DFT results

PET-MAD-S 1.6 (machine-learned potential) gives a neutral strontium vacancy defect (12-fold site) in Ba₅Sr₅Mg₂ in C2/m (36-atom supercell, elemental reference states) a formation energy E_f of 0.9 eV.
PBEsol gives the NpAl₄(100) surface in Imma (8.8 Å thin film) (remark: not the ground state; doubtful) a magnetization M of 0.8 Bohr magnetons per atom.
MACE-MPA-0 (machine-learned potential) gives a neutral tellurium vacancy defect (next to 1 Cd and 3 Zn) in CdZn₄Te₅ in I4̄ (30-atom supercell, elemental reference states) a formation energy E_f of 2.7 eV.
r2SCAN predicts that substitutional rhodium on the platinum site (next to 3 Pt and 3 Te) in mitrofanovite Pt₃Te₄ (dopant: Rh, 8.33%) has a unit cell dimension a of 4.008 Å, a c-axis length of 36.82 Å, an average distance from the dopant site to its 6 nearest neighbors of 2.656 Å and a relative change in volume per atom of -0.261 %.
PBEsol gives the MnFeAl₂(110) surface in Fm3̄m (4.1 Å thin film) a γ_surf of 1.9 J m-2.
HSEsol gives As substituting for P (next to 4 Nb, 4 P and 1 Ta) in TaNbSi2P2 in P4mm (1 in 16) a D(E) averaged from about 0.4 eV below to about 0.4 eV above EF of 0.181 states/eV per atom.
SOGGA predicts that substitutional scandium on the titanium site in YTi₂Co₃ in P4/mmm (1/8 substitution) (remark: doubtful: it includes the strain energy of another functional's geometry) has a substitution energy of 1.1 eV.
AM05 predicts that Sc₄Zr in C2/m has a D(E) averaged from about 0.4 eV below to about 0.4 eV above EF of 1.585 states/eV per atom.
PET-OMAD-S (machine-learned potential) predicts that substitutional scandium on the zirconium site in Zr₃O in P6₃22 (1/18 substitution) has a substitution energy of -0.2 eV.
HSE06+D3(BJ) gives substitutional copper on the tin site (site 2 of 5) in Sn₇ZnO₈ in Amm2 (1/14 substitution) a calculated largest eigenvalue gap in the neighborhood of the Fermi level of 1.416 eV, a calculated E_gap (HOMO-LUMO) of 1.416 eV, a total spin moment ms of the cell of 1 μB and a maximum spin magnetic moment on a single atom of 0.719 μB.
r²SCAN+rVV10 predicts that substitutional chlorine on the oxygen site (next to 2 Bi and 1 In) in InBiO₄ in P2/c (1/16 substitution) has a substitution energy of 1.6 eV.
vdW-DF3-opt1 predicts that substitutional iridium on the rhodium site in SrRhPF in P4/nmm (1/8 substitution) (remark: doubtful: it includes the strain energy of another functional's geometry) has a substitution energy of 0.3 eV.